Crystal	Space group	System	Method	Result
aluminum nitride	-	Ti-Hf pair (Ti_Al–Hf_Al), charge state 0, total spin 1, approximate point group C1	PBEsol on HSE06 geometries	spin population summed over all Al atoms 0.23 electrons; spin population summed over all Hf atoms 0.29 electrons; spin population summed over all N atoms 0.38 electrons; spin population summed over all Ti atoms 1.10 electrons
alpha-alumina	R-3c, no. 167	interstitial Ni, net charge +1, spin state S = 1/2, defect symmetry ~Ci	HSE06	spin population summed over all Al atoms -0.01 electrons; spin population summed over all Ni atoms 0.91 electrons; spin population summed over all O atoms 0.10 electrons